Calculated properties

formula & case & method & remark & smallest-magnitude principal value of the ¹H hyperfine tensor [MHz] & intermediate-magnitude principal value of the ¹H hyperfine tensor [MHz] & ¹H A-tensor principal component of greatest magnitude [MHz] \\
\hline
w-aluminium nitride & Ti–H defect pair (Ti_Al–H_i), charge +1, spin 1/2, about Cs symmetry, nucleus: H with 1 N at 1.03 Å, part of the defect, 3.16 Å from the atom with the most spin & DFT-HSE06 & this charge is never the stable one & -2.97 & -8.37 & -12.5 \\